- the aqueous cleavage of the Al-F bond of [AlF(H2O)4-F]⁺ by F⁻, 3 further explicit waters, etchant at 1 mol/L, a path on which the metal first binds the new group: LC-ωPBE-D3(BJ)/SMD//B3LYP-D4 (remark: this method missed its lab check; ωB97M-V's barriers on metals are below measured ones) overall free-energy barrier ΔG‡ (25 °C, largest climb from the reactants or any earlier minimum) 60.9 kJ/mol, log10 of the pseudo-first-order Eyring rate constant per bond in s⁻¹ at 25 °C and 1 mol/L etchant 2.1
- wet-etch step in which HF in water breaks the Ti-O bond of the TiO₂ cluster model Ti(OH)₃-OTi(OH)₃, 3 extra explicit H2O, [etchant] = 1 M, incoming ligand coordinates to the metal first: ωB97M-V/C-PCM//B3LYP-D4 (remark: this method missed its lab check; the metal has fewer neighbors than in many solids, so may react far more easily than its film; the metal may hold too few waters; ωB97M-V's barriers on metals are below measured ones; forms with a further bridge, which can be much lower, were left out) overall free-energy barrier ΔG‡ (25 °C, largest climb from the reactants or any earlier minimum) 59.4 kJ/mol, log10 of the pseudo-first-order Eyring rate constant per bond in s⁻¹ at 25 °C and 1 mol/L etchant 2.4
- the aqueous cleavage of the Si-Ge bond of SiH(SiH3)2-GeH3 (a cluster model of SiGe) by HF2⁻, 3 further explicit waters, etchant at 1 mol/L, associative path: ωB97M-V/C-PCM//B3LYP-D4 (remark: this method missed its lab check; a lower path may exist; ωB97M-V's barriers for Ge and SiGe are far above those from measured etch rates) overall free-energy barrier ΔG‡ (25 °C, largest climb from the reactants or any earlier minimum) 108.8 kJ/mol, log10 of the pseudo-first-order Eyring rate constant per bond in s⁻¹ at 25 °C and 1 mol/L etchant -6.3
- aqueous cleavage of the Si-N bond of Si(SiH3)(NH2)2-NHSiH3 (a cluster model of silicon-rich nitride) by H3PO4, 3 additional explicit water molecules, 1 M etchant, associative mechanism: PBE0-D3(BJ)/SMD//B3LYP-D4 (remark: this method missed its lab check; probably overstates the barrier, as another protonated group would leave first; ωB97M-V's Si-N barriers are far below those from measured etch rates) overall free-energy barrier ΔG‡ (25 °C, largest climb from the reactants or any earlier minimum) 58.4 kJ/mol, log10 of the pseudo-first-order Eyring rate constant per bond in s⁻¹ at 25 °C and 1 mol/L etchant 2.6
- H₃O⁺-assisted cleavage of the Si–O bond by HF in water for the Si(OH)F₂-OSi(OH)₃ cluster model of SiO₂, 3 additional explicit water molecules, 1 M preassociated etchant, alternative associative pathway, not the lowest path found: r2SCAN-D4/SMD//B3LYP-D4 (remark: this method missed its lab check) overall free-energy barrier ΔG‡ (25 °C, largest climb from the reactants or any earlier minimum) 41.0 kJ/mol
- cleavage of the Si–O bond by aqueous OH⁻ in the Si(OH)F₂-OSiH₃ cluster model of SiO₂, 3 added explicit waters, c(etchant) = 1 mol/L, associative path instead of the lowest path located: ωB97M-V/SMD//B3LYP-D4 (remark: this method missed its lab check) overall free-energy barrier ΔG‡ (25 °C, largest climb from the reactants or any earlier minimum) 62.2 kJ/mol
- aqueous cleavage of the Si-F bond of Si(OSiH3)(OH)2-F (a cluster model of fluorinated SiO2) by water, associative mechanism, in pure water, 3 extra water molecules treated explicitly: r2SCAN-D4/SMD//B3LYP-D4 (remark: this method missed its lab check) overall free-energy barrier ΔG‡ (25 °C, largest climb from the reactants or any earlier minimum) 62.3 kJ/mol, lg(k/s⁻¹) per bond from Eyring theory in pure H2O at 25 °C 1.9
- F⁻-induced Si–N bond scission in Si(NHSiH₃)F₂-NHSiH₃ (a cluster representing silicon nitride) in water, 3 additional explicit water molecules, 1 M etchant, associative mechanism: LC-ωPBE-D3(BJ)/SMD//B3LYP-D4 (remark: this method missed its lab check; ωB97M-V's Si-N barriers are far below those from measured etch rates) ΔG‡(25 °C, largest rise from reactants or any earlier minimum, incl. off-path) 64.5 kJ/mol, log10 of the pseudo-first-order Eyring rate constant per bond in s⁻¹ at 25 °C and 1 mol/L etchant 1.5
- the aqueous cleavage of the Si-Si bond of Si(SiH3)3-SiH3 (a cluster model of silicon) by water, 3 further explicit waters, in pure water, an alternative to the lowest path found, direct path with no adduct: PBE0-D3(BJ)/SMD//B3LYP-D4 (remark: this method missed its lab check) overall free-energy barrier ΔG‡ (25 °C, largest climb from the reactants or any earlier minimum) 151.8 kJ/mol
- Si-N bond-breaking reaction in wet etching of silicon nitride by aqueous HF plus H₃O⁺ (cluster model Si(OH)F₂-NHSiH₃), 3 additional explicit water molecules, 1 M preassociated etchant, alternative associative pathway, not the lowest path found: PBE0-D3(BJ)/SMD//B3LYP-D4 (remark: this method missed its lab check; rough, as a constrained structure stands in for a saddle; ωB97M-V's Si-N barriers are far below those from measured etch rates) overall free-energy barrier ΔG‡ (25 °C, largest climb from the reactants or any earlier minimum) 54.1 kJ/mol
- silicon nitride wet-etch step in which water, aided by NH₃, cleaves the Si-N bond of the model cluster SiF₃-NHSiH₃ in aqueous solution, 3 additional explicit water molecules, 1 M etchant, associative mechanism: r2SCAN-D4/SMD//B3LYP-D4 (remark: this method missed its lab check; ωB97M-V's Si-N barriers are far below those from measured etch rates) overall free-energy barrier ΔG‡ (25 °C, largest climb from the reactants or any earlier minimum) 25.8 kJ/mol, log10 of the pseudo-first-order Eyring rate constant per bond in s⁻¹ at 25 °C and 1 mol/L etchant 8.3
- aqueous cleavage of the Si-P bond of SiH2(OH)-PH2 (a cluster model of phosphorus-doped silicon) by water, associative mechanism, in pure water, 3 extra water molecules treated explicitly: LC-ωPBE-D3(BJ)/SMD//B3LYP-D4 (remark: this method missed its lab check) overall free-energy barrier ΔG‡ (25 °C, largest climb from the reactants or any earlier minimum) 96.6 kJ/mol, lg(k/s⁻¹) per bond from Eyring theory in pure H2O at 25 °C -4.1
- the aqueous cleavage of the Si-O bond of Si(CH2SiH3)(OH)2-OSiH3 (a cluster model of a low-k film or a silane's monolayer) by HF2⁻, 3 further explicit waters, etchant at 1 mol/L, associative path: LC-ωPBE-D3(BJ)/SMD//B3LYP-D4 (remark: this method missed its lab check; a lower path may exist) overall free-energy barrier ΔG‡ (25 °C, largest climb from the reactants or any earlier minimum) 80.2 kJ/mol, log10 of the pseudo-first-order Eyring rate constant per bond in s⁻¹ at 25 °C and 1 mol/L etchant -1.3
- silicon nitride wet-etch step in which two HF molecules cleave the Si-N bond of the model cluster Si(NHSiH₃)₂(OH)-NHSiH₃ in water, associative mechanism, 3 additional explicit waters, preformed etchant complex at 1 mol/L: r2SCAN-D4/SMD//B3LYP-D4 (remark: this method missed its lab check; ωB97M-V's Si-N barriers are far below those from measured etch rates) overall free-energy barrier ΔG‡ (25 °C, largest climb from the reactants or any earlier minimum) 40.6 kJ/mol, per-bond log10 TST rate (rate in s⁻¹) for 1 M preassociated etchant at T = 25 °C 5.7
- Si–Si cleavage through H₃PO₄-assisted water attack on Si(SiH₃)₂(OH)-SiH₃ (a molecular model of silicon) in aqueous solution, 1 M etchant, +3 explicit H2O, direct reaction, no adduct formed: ωB97M-V/C-PCM//B3LYP-D4 (remark: this method missed its lab check) overall free-energy barrier ΔG‡ (25 °C, largest climb from the reactants or any earlier minimum) 129.4 kJ/mol, log10 of the pseudo-first-order Eyring rate constant per bond in s⁻¹ at 25 °C and 1 mol/L etchant -9.9
- Si(OH)₃-N(SiH₃)₂ + H₃PO₄ reaction in water (Si–N bond breaking, silicon nitride cluster model), 3 additional explicit water molecules, 1 M etchant, associative mechanism: r2SCAN-D4/SMD//B3LYP-D4 (remark: this method missed its lab check; ωB97M-V's Si-N barriers are far below those from measured etch rates) overall free-energy barrier ΔG‡ (25 °C, largest climb from the reactants or any earlier minimum) 68.4 kJ/mol, log10 of the pseudo-first-order Eyring rate constant per bond in s⁻¹ at 25 °C and 1 mol/L etchant 0.8